First-principles data

Crystal  Symmetry  Case  Method  Remark  Substitution energy [eV]
TlHSnF6  P1  In substituting for Sn, 1 in 4  r2SCAN  doubtful: it includes the strain energy of another functional's geometry  1.77
hexagonal niobium diselenide  P6$_3$/mmc  $\mathrm{S_{Se}}$ defect (site 2 of 2), 1 in 32  r2SCAN  doubtful: it includes the strain energy of another functional's geometry  -0.54
tetragonal Zr$_4$NiGa  I422  $\mathrm{Mn_{Ni}}$ defect, 1 in 4  HSE06  doubtful: it includes the strain energy of another functional's geometry  1.35
trigonal Ca$_2$Pt$_6$Si$_3$  P31m  $\mathrm{In_{Si}}$ defect, 1 in 9  r2SCAN+D3(BJ)-ATM  -  1.39
TiAl3-type TaPd$_3$  -  $\mathrm{Nb_{Ta}}$ defect, 1 in 9  PBEsol  -  0.21
monoclinic SrLaFeSnO$_6$  Pc  $\mathrm{Al_{Sn}}$ defect, 1 in 4  r2SCAN  not the ground state  -2.39
Cs4Cu2SbBi  Amm2  Mg substituting for Cu, 1 in 8  HSE06  doubtful: it includes the strain energy of another functional's geometry  0.73
1T-tin disulfide  -  $\mathrm{Pt_{Sn}}$ defect, 1 in 9  BEEF-vdW  doubtful: it includes the strain energy of another functional's geometry  -0.06
B2 YbZn  Pm$\bar{3}$m  $\mathrm{Au_{Zn}}$ defect, 1 in 16  PET-OMat-S (machine-learned potential)  -  -1.08
orthorhombic cesium calcium iodide  Cmcm  $\mathrm{Te_{I}}$ defect (5-fold site), 1 in 18  r2SCAN  -  2.25
orthorhombic BaGa$_4$O$_7$  Pmn2$_1$  $\mathrm{Ge_{Ga}}$ defect (site 2 of 2), 1 in 16  PBEsol  -  1.85
trigonal HgZn$_2$SSe$_2$  P3m1  $\mathrm{Ga_{Hg}}$ defect, 1 in 4  TPSS  doubtful: it includes the strain energy of another functional's geometry  -0.42
hcp Ru  P63/mmc  Gd substituting for Ru, 1 in 36  PBEsol  -  1.76
Sr3Fe2CoO9  P-3m1  K substituting for Sr (site 2 of 2), 1 in 9  PBEsol  -  4.16
Sr2VNbO6  C2/m  Ba substituting for Sr, 1 in 6  PBEsol  -  0.10
orthorhombic Hf$_2$Co$_5$B$_4$  Fmmm  $\mathrm{Au_{Co}}$ defect (site 1 of 3), 1 in 15  r2SCAN  -  2.68
permingeatite (Cu$_3$SbSe$_4$)  -  $\mathrm{Ga_{Cu}}$ defect (site 2 of 2), 1 in 12  r2SCAN  -  -0.31
LaTa4O12  Im-3m  Nb substituting for Ta, 1 in 8  MS-B86bl  doubtful: it includes the strain energy of another functional's geometry  0.52
cubic yttrium oxide  Ia$\bar{3}$  $\mathrm{Au_{Y}}$ defect (site 1 of 2), 1 in 16  optPBE-vdW  doubtful: it includes the strain energy of another functional's geometry  10.60
monoclinic Pd$_5$Sn$_2$  C2/c  $\mathrm{Bi_{Sn}}$ defect, 1 in 8  r2SCAN  -  0.90
PtAl8  I4/mmm  Ir substituting for Pt, 1 in 8  MACE-MPA-0 (machine-learned potential)  -  0.05
monoclinic NiBiF$_5$  C2/c  $\mathrm{Cl_{F}}$ defect (site 1 of 3), 1 in 20  HSE06  not the ground state  2.33
zeta-Cu$_{10}$Sn$_3$  P6$_3$/m  $\mathrm{Li_{Cu}}$ defect (site 1 of 4), 1 in 20  PET-OMat-S (machine-learned potential)  -  -0.82
kyanite (Al$_2$SiO$_5$)  P$\bar{1}$  $\mathrm{W_{Al}}$ defect (site 1 of 4), 1 in 8  BLYP  doubtful: it includes the strain energy of another functional's geometry  6.56